Simulation summary

F/Mo(110) with 7.2 F atoms nm⁻² adsorbed on the originally clean surface, 0.84 nm² slab cell by r2SCAN+rVV10 (remark: from a provisional projection) → initial-state average ICOHP of the back bonds to Mo left unbroken, for surface Mo that gains 1 added F neighbors -2.27 eV, ⟨ICOHP⟩ of intact Mo–Mo backbonds, after modification, surface Mo with 1 added F -2.21 eV